Calculated properties

[PBEsol on HSE06 geometries] diamond cubic Si (space group Fd-3m), S on Si's site next to a vacancy of Si, charge -1, spin 1/2, about Cs symmetry (remark: not a gapped ground state in this method; sensitive to the k-mesh): net spin on all the S atoms = 0.02 electrons, net spin on all the Si atoms = 0.98 electrons